tetragonal Ti2Mn2CoRhSi2 (P-4m2, #115) | r2SCAN meta-GGA | minimum Mn–Si interatomic distance: 2.48 Å | minimum Ti–Co interatomic distance: 2.48 Å | minimum Ti–Mn interatomic distance: 2.48 Å | minimum Rh–Si interatomic distance: 2.52 Å